Calculated properties

With DFT-PBEsol, we obtain for In2Ga2Sb3As (space group R3m) an average volume per atom of 30.1 A^3/atom.
Calculations on PdV2Se6 (space group C2/m) with rev-vdW-DF2 yield an average volume per atom of 19.7 A^3/atom.
Calculations on Ge3Si5 (space group Pmm2) with DFT-r2SCAN yield an average volume per atom of 21.0 A^3/atom.
Calculations on HfPd8 (space group I4/mmm) (+1% uniaxial strain along [001]) with r2SCAN+SOC yield an average volume per atom of 15.3 A^3/atom.
With PET-OMat-S (machine-learned potential), we obtain for nickel digermanide (space group C2/m) (+3% uniaxial strain along [100]) an average volume per atom of 15.6 A^3/atom.
With DFT-HSE06, we obtain for Pb6SSeTe4 (space group Cm) an average volume per atom of 32.6 A^3/atom.
Calculations on YHf2Al4 (space group I4/mmm) (+1.6% biaxial strain in the (001) plane) with MACE-MPA-0 (machine-learned potential) yield an average volume per atom of 20.2 A^3/atom.
Calculations on BeHg3SeTe3 (space group Amm2) with DFT-PBEsol yield an average volume per atom of 29.7 A^3/atom.